Computed values

SiC (carborundum) [P6_3mc], 4H polytype, in tension along [10-11], other stresses relaxed by DFT-r2SCAN => length of the most stretched Si–C bond at 12.5% tensile strain 2.047 Å, length of the most stretched Si–C bond at 15% tensile strain 2.097 Å, length of the most stretched Si–C bond at 17.5% tensile strain 2.158 Å, length of the most stretched Si–C bond at 19.1% tensile strain 2.226 Å, length of the most stretched Si–C bond at 20% tensile strain 2.267 Å